formula & space group & method & calculated onset above band gap [eV] & onset of direct absorption at 10 per μm [eV] & direct absorption at 589 nm [per μm] & efficiency of an ideal solar cell 0.5 μm thick by direct absorption [%] \\
\hline
KMnFe2Br8 & P1, no. 1 & r2SCAN+U+rVV10 shifted to the HSE06 gap & 0.24 & 2.49 & 0.036 & 21.2 \\
Ca2La2CuTi3O12 & P4/mmm, no. 123 & r2SCAN shifted to the HSE06 gap & 1.04 & 3.14 & 0.00 & 3.0 \\